Calculations on an O atom (bonded to 1 Si at 1.62 Å and 1 Hf at 1.95 Å with an angle of 144°; 4.9 Å from the defect's centre; 2.0 Å into the amorphous SiO2 from the SiO2/HfO2 interface nearest the channel's upper face) at an O vacancy (charge 0; 0.6 Å into the amorphous SiO2 from the SiO2/HfO2 interface nearest the channel's upper face) in a stack of HfO2/SiO2 on Si(110) with r2SCAN ΔSCF on HSE06 geometries (remark: atoms' shifts narrowly missed their lab check; one small model of the interface) yield an O 1s core-level shift (CLS) referenced to the same atom in the defect-free cell of -0.09 eV. With r2SCAN ΔSCF, we obtain for an O atom (neighbours Zn at 1.93 Å (which has 4 O), Zn at 2.02 Å (4 O), In at 2.18 Å (6 O), In at 2.29 Å (4 O); 3.2 Å from the defect) at an O vacancy holding one H (charge -1; as H on metal; the missing O was bonded to 2 In and 2 Zn; nearest metals Zn at 1.9 Å, In at 2.1 Å, In at 2.3 Å, Zn at 2.7 Å and Zn at 3.2 Å) in amorphous In-Zn oxide (In:Zn = 1:2) (remark: not checked against measurements; a learned potential made the glass; it may ionize in a larger cell; metals trap two of the electrons, and in HSE06 such forms are almost never as stable as charge +1; without the cell's charged background, about 0.2 eV higher per unit of positive charge) an O 1s core-level shift (CLS) from the mean O binding energy in the pristine film of -0.54 eV. With r2SCAN ΔSCF, we obtain for an O atom (neighbours In at 2.10 Å (which has 4 O), In at 2.11 Å (5 O), In at 2.17 Å (5 O); 1.89 Å from the defect) at an O vacancy (charge +2; the missing O was bonded to 2 In and 1 Zn; nearest metals In at 2.4 Å, Zn at 2.6 Å, In at 2.8 Å, In at 3.0 Å and In at 3.1 Å) in amorphous In-Zn-O with In:Zn = 2:1 (remark: not checked against measurements; a learned potential made the glass; without the cell's charged background, about 0.2 eV higher per unit of positive charge) an O 1s core-level shift (CLS) from the mean O binding energy in the pristine film of 0.43 eV. With PBEsol ΔSCF on r2SCAN+rVV10 geometries, we obtain for an O atom (in OH; bonded to H, and to 2 W of the surface; donating an H bond to O) of reacted BuPO3H2 (split into C4H10O2P (on W) and OH (on W)) on clean (110) surface of tungsten (adsorbate coverage of 0.67 per nm²) (remark: not checked against measurements; other products may be lower) a core-level O 1s binding-energy shift (relative to O bonded to H and P in gaseous BuPO3H2, after adding the adsorbate-free surface's work function) of -3.01 eV. With PBEsol ΔSCF on HSE06 geometries, we obtain for an O atom (bonded to 3 Si at 1.84 to 1.86 Å; 0.3 Å from the defect's centre; 2.5 Å into the 4H-SiC from the interface) at a C vacancy (charge +2; 2.2 Å into the 4H-SiC from the interface) in a stack of SiO<sub>2</sub>/4H-SiC(11-20) (remark: atoms' shifts narrowly missed their lab check; one small model of the interface; atoms move off their sites; includes this model's interface dipole) an O 1s CLS vs. mean BE inside defect-free a-SiO<sub>2</sub> of 1.47 eV, an O 1s core-level shift in the initial-state approximation, relative to the average for atoms inside the amorphous SiO<sub>2</sub> in the absence of the defect of 3.30 eV and a final-state contribution to the O 1s core-level shift relative to the mean line inside defect-free amorphous SiO<sub>2</sub> of -1.83 eV. With PBEsol ΔSCF on r2SCAN+rVV10 geometries, we obtain for an O atom (in a molecule with no bond to the surface; bonded to C and Hf) of intact adsorbed Hf(MeCp)2Me(OMe) on (0001) surface of β-Si<sub>3</sub>N<sub>4</sub> with NH<sub>2</sub> and NH coverages of 6.0 and 6.0 nm⁻² (adsorbate coverage of 0.67 per nm²) (remark: not checked against measurements) a core-level O 1s binding-energy shift (relative to O bonded to C and Hf in gaseous Hf(MeCp)2Me(OMe)) of -1.11 eV. Calculations on an O atom (of a hydroxyl; neighbours Ga at 1.83 Å (which has 4 O), In at 2.19 Å (6 O); H at 0.974 Å; 0.97 Å from the defect) at interstitial H (charge -1; as a hydroxyl; nearest metals Ga at 2.5 Å, In at 2.7 Å, Ga at 2.8 Å, Ga at 3.0 Å and In at 3.1 Å) in amorphous In-Ga-O with In:Ga = 1:2 with LAK ΔSCF on r2SCAN geometries (remark: a learned potential made the glass; metals trap two of the electrons, and in HSE06 such forms are almost never as stable as charge +1; without the cell's charged background, about 0.2 eV higher per unit of positive charge) yield an O 1s core-level shift (CLS) from the mean O binding energy in the pristine film of 1.16 eV. With r2SCAN ΔSCF on HSE06 geometries, we obtain for an O atom (bonded to 3 Hf at 2.02 to 2.29 Å; 2.1 Å from the defect's centre; 5.6 Å into the amorphous HfO2 from the other interface) at an O vacancy (charge +2; 5.8 Å into the amorphous HfO2 from the interface) in a stack of HfO<sub>2</sub> on InGa<sub>3</sub>Zn<sub>2</sub>O<sub>8</sub> (both amorphous) (remark: atoms' shifts narrowly missed their lab check; one small model of the interface) an O 1s core-level shift (CLS) referenced to the same atom in the defect-free cell of 0.57 eV. Calculations on an O atom (neighbours Ga at 1.79 Å (which has 4 O), Ga at 1.82 Å (5 O)) in glassy Ga<sub>2</sub>O<sub>3</sub> (undefected host, quenched structure no. 6) with r2SCAN ΔSCF (remark: not checked against measurements; a learned potential made the glass) yield an O 1s core-level shift (CLS) from the mean O binding energy in the pristine film of -0.81 eV. Calculations on an O atom (of a hydroxyl; neighbours Ga at 1.93 Å (which has 4 O), Zn at 1.95 Å (4 O); H at 0.981 Å; 0.98 Å from the defect) at an O vacancy holding two H (charge +2; as one H on metal and a hydroxyl; the missing O was bonded to 2 Ga and 1 Zn; nearest metals Ga at 1.9 Å, Ga at 2.2 Å, Zn at 2.6 Å, Ga at 3.0 Å and Ga at 3.6 Å) in amorphous InGaZnO_x (In/Ga/Zn molar ratio 1/4/1) with r2SCAN ΔSCF (remark: a learned potential made the glass; without the cell's charged background, about 0.2 eV higher per unit of positive charge) yield an O 1s core-level shift (CLS) from the mean O binding energy in the pristine film of 1.83 eV. Calculations on an O atom (bonded to 1 Al at 1.77 Å and 3 Zr at 2.00 to 2.72 Å; 2.2 Å from the defect's centre; 0.3 Å into the amorphous ZrO2 from the interface) at an O vacancy (charge 0; 0.5 Å into the amorphous Al2O3 from the interface) in a stack of ZrO<sub>2</sub> on Al<sub>2</sub>O<sub>3</sub> (both amorphous) with PBEsol ΔSCF on HSE06 geometries (remark: atoms' shifts narrowly missed their lab check; one small model of the interface) yield an O 1s core-level shift (CLS) referenced to the same atom in the defect-free cell of 0.19 eV, an initial-state component of the O 1s CLS vs. the same atom in the defect-free cell of 0.21 eV and a final-state component of the O 1s CLS vs. the same atom in the defect-free cell of -0.02 eV. With HSE06 ΔSCF on r2SCAN+rVV10 geometries, we obtain for an O atom (in C4H12NO3Si; bonded to 2 O) of the adsorbed product of the step O-SiMe2(NMe2)* + O3 → O-SiMe(NMe2)(OOOMe)* (earlier: SiMe2(NMe2)2 binds at O-H and loses NMe2 as HNMe2) on α-cristobalite SiO2(101) with 4.9 single silanols per nm² (coverage 0.61 per nm²) (remark: not checked against measurements; the product may have lower forms; less sure, as electrons probably drifted into a level that the hole pulls down) an O 1s chemical shift relative to O with 2 O neighbors in gas-phase O<sub>3</sub> of -7.26 eV. Calculations on an O atom (of a hydroxyl; neighbours Ga at 1.95 Å (which has 5 O), In at 2.20 Å (6 O); H at 0.969 Å; 0.97 Å from the defect) at interstitial H (charge -1; as a hydroxyl; nearest metals Ga at 2.5 Å, In at 2.7 Å, Ga at 2.7 Å, Ga at 2.9 Å and Ga at 2.9 Å) in amorphous In-Ga-O with In:Ga = 1:5 with LAK ΔSCF on r2SCAN geometries (remark: a learned potential made the glass; metals trap two of the electrons, and in HSE06 such forms are almost never as stable as charge +1; without the cell's charged background, about 0.2 eV higher per unit of positive charge) yield an O 1s core-level shift (CLS) from the mean O binding energy in the pristine film of 0.91 eV. Calculations on an O atom (bonded to C) of intact adsorbed RuCpEt(CO)2 on hydroxylated monoclinic HfO2(-111), with 2.3 terminal OH and 2.3 bridging OH per nm² (coverage 0.76 per nm²) with PBEsol ΔSCF on r2SCAN+rVV10 geometries (remark: not checked against measurements) yield a core-level O 1s binding-energy shift (relative to O bonded to C in gaseous RuCpEt(CO)2) of -0.04 eV. Calculations on C on O's site next to Sr on Zr's site in monoclinic ZrO2 (P21/c) (charge -2, on the O site with 4 Zr at 2.15 to 2.27 Å, atom: O with 2 Zr at 1.96 to 2.07 Å and 1 Sr at 2.35 Å, 2.3 Å from the defect) with r2SCAN ΔSCF (remark: such values missed their lab check) yield an O 1s core-level shift relative to the same site in the perfect crystal of -0.92 eV, an O 1s core-level binding energy shift relative to the average over O sites in the perfect crystal of -1.14 eV, an initial-state contribution to the O 1s core-level shift relative to the same site in the perfect crystal of -0.94 eV and a ΔE<sub>B</sub>(O 1s) due to final-state effects (vs. the same site in the pristine host) of 0.02 eV. With PBEsol ΔSCF on HSE06 geometries, we obtain for an O atom (bonded to 3 Zn at 1.97 to 2.08 Å and 1 Hf at 2.12 Å; 2.9 Å from the defect's centre; 0.7 Å into the amorphous InGaZn4O7 from the interface) at an O vacancy (charge +2; 2.7 Å into the amorphous InGaZn4O7 from the interface) in a stack of HfO<sub>2</sub> on InGaZn<sub>4</sub>O<sub>7</sub> (both amorphous) (remark: atoms' shifts narrowly missed their lab check; one small model of the interface; includes a wider rearrangement of the stack) an O 1s CLS vs. mean BE inside defect-free a-InGaZn<sub>4</sub>O<sub>7</sub> of 0.26 eV, an O 1s core-level shift in the initial-state approximation, relative to the average for atoms inside the amorphous InGaZn<sub>4</sub>O<sub>7</sub> in the absence of the defect of 0.17 eV and a final-state contribution to the O 1s core-level shift relative to the mean line inside defect-free amorphous InGaZn<sub>4</sub>O<sub>7</sub> of 0.09 eV. Calculations on Hf on Y's site next to Hf on Y's site in cubic Y2O3 (Ia-3) (charge 0, on the Y site with 6 O at 2.25 to 2.33 Å, atom: O with 1 Hf at 2.02 Å and 2 Y at 2.24 to 2.30 Å, 2.0 Å from the defect) with HSE06 ΔSCF on r2SCAN geometries (remark: such values missed their lab check) yield a change in oxygen 1s binding energy from its perfect-crystal value of -0.18 eV. Calculations on an O atom (bonded to H and Si, and to Mo of the surface) of intact adsorbed SiMe3(OH) on clean (110) surface of molybdenum (adsorbate coverage of 0.89 per nm²) with RPBE ΔSCF on r2SCAN+rVV10 geometries (remark: not checked against measurements) yield a core-level O 1s binding-energy shift (relative to O bonded to H and Si in gaseous SiMe3(OH), after adding the adsorbate-free surface's work function) of -0.88 eV. Calculations on an O atom (bonded to 2 Al at 1.76 Å and 1 In at 2.15 Å; 4.3 Å from the defect's centre; 1.3 Å into the amorphous Al2O3 from the interface) at an In dangling bond (backed by two P and one O) (charge 0; spin moment 1 μB; 0.4 Å into the InP from the interface) in a stack of Al2O3 on In-terminated InP(001) with PBEsol ΔSCF on HSE06 geometries (remark: atoms' shifts narrowly missed their lab check; one small model of the interface; the mean of any spin-split line) yield an O 1s CLS vs. mean BE inside defect-free a-Al<sub>2</sub>O<sub>3</sub> of -0.28 eV. Calculations on the O atom (of those within 4 Å) whose 1s level changes most at an O vacancy holding two H (charge 0) in amorphous InGaZnO_x (In/Ga/Zn molar ratio 5/1/6) with r2SCAN ΔSCF (remark: not checked against measurements; a learned potential made the glass; some sites include a lasting rearrangement of the glass) yield an avg. ΔBE(O 1s) (6 sites, vs. mean O BE of the defect-free film) of -0.12 eV, an O 1s core-level binding energy shift relative to the O average in the defect-free film (minimum over 6 sites) of -0.47 eV, an O 1s core-level binding energy shift relative to the O average in the defect-free film (maximum over 6 sites) of 0.41 eV and a dispersion (1 s.d.) of oxygen 1s core-level shifts among 6 sites of 0.32 eV. Calculations on an O atom (bonded to 3 Si at 1.80 to 1.86 Å; 4.7 Å from the defect's centre; 4.7 Å into the amorphous SiO2 from the other interface) at an O vacancy (charge +2; 4.6 Å into the amorphous SiO2 from the interface) in a stack of layer of (100)-oriented o-Hf<sub>0.5</sub>Zr<sub>0.5</sub>O<sub>2</sub> with an amorphous SiO<sub>2</sub> underlayer with PBEsol ΔSCF on HSE06 geometries (remark: atoms' shifts narrowly missed their lab check; one small model of the interface; the alloy is an ordered stand-in; atoms move off their sites; includes this model's interface dipole; not converged with the cell's size) yield a ΔBE O 1s vs. the mean reference line in pristine orthorhombic Hf<sub>0.5</sub>Zr<sub>0.5</sub>O<sub>2</sub> of 4.24 eV and an initial-state part of the O 1s CLS referenced to the defect-free o-Hf<sub>0.5</sub>Zr<sub>0.5</sub>O<sub>2</sub> mean line of 3.14 eV. Calculations on an O atom (bonded to 3 Hf at 2.04 to 2.11 Å; 3.1 Å from the defect's centre; 2.1 Å into the amorphous HfO2 from the interface) at interstitial H (charge -1; 5.2 Å into the amorphous HfO2 from the interface) in a stack of HfO<sub>2</sub> on SiO<sub>2</sub> (both amorphous) with HSE06 ΔSCF (remark: atoms' shifts narrowly missed their lab check; one small model of the interface; includes a wider rearrangement of the stack) yield an O 1s core-level shift (CLS) referenced to the same atom in the defect-free cell of -0.48 eV. With HSE06 ΔSCF on r2SCAN geometries, we obtain for an O atom (neighbours In at 2.01 Å (which has 6 O), In at 2.12 Å (6 O), In at 2.16 Å (5 O); 2.68 Å from the defect) at interstitial H (charge -1; as H on metal; nearest metals In at 1.8 Å, Zn at 1.9 Å, In at 2.8 Å, Zn at 2.9 Å and In at 2.9 Å) in amorphous In-Zn-O with In:Zn = 5:1 (remark: not checked against measurements; a learned potential made the glass; usually not the lowest form at this charge; without the cell's charged background, about 0.2 eV higher per unit of positive charge) an O 1s core-level shift (CLS) from the mean O binding energy in the pristine film of -0.62 eV. Calculations on an O atom (in C5H7O2; bonded to C, and to Al of the surface; accepting an H bond from O; O-C 1.28 Å, O-surface Al 1.86 Å) of reacted acetylacetone (enol) (split into C5H7O2 (on Al) and H (on O)) on hydroxylated α-Al2O3(1-102), with 4.1 terminal OH and 4.1 bridging OH per nm² (coverage 0.82 per nm²) with PBEsol ΔSCF on r2SCAN+rVV10 geometries (remark: not checked against measurements; other products may be lower) yield an O 1s binding energy shift relative to O bonded to C in gas-phase acetylacetone of -0.39 eV.